Q: What does optB88-vdW//r2SCAN+rVV10 give for the reaction C4H9S* → C4H8 + SH* at a full inhibitor layer of butanethiol (bound by BuSH → C4H9S* + H*; 0.7 per nm²) on a-SiO₂ in the dried state (surface concentration of free OH: 1.4/nm²) with Si sites that are strained and exposed (1.45 nm² surface unit cell) (remark: r2SCAN+rVV10 missed its lab check on layers' densities and losses; one patch of a glass that a learned potential made; the slab has a lower form)?
A: The activation barrier is 2.31 eV, the reaction energy with products adsorbed is 0.79 eV, the reaction energy including product desorption is 1.39 eV and the desorption energy of the gaseous by-product is 0.60 eV.

Q: What does rev-vdW-DF2//r2SCAN+rVV10 give for the etch step (*Si)2CF2 + HF(g) → (*Si)CHF2 + *SiF (HF breaking the C-Si back bond; once the site has reacted with 1 F2; C in place of the reacting Si atom) on Si(100)-2×1 with the dangling bond of every dimer atom saturated by one F (1.18 nm² supercell) (remark: r2SCAN+rVV10 missed its lab check on barriers)?
A: The reaction barrier measured from the adsorbed initial state is 1.96 eV, the TS energy relative to isolated reactants is 1.70 eV, the reverse activation energy is 2.72 eV and the overall activation energy (maximum energy increase from any state to any subsequent state) is 1.96 eV.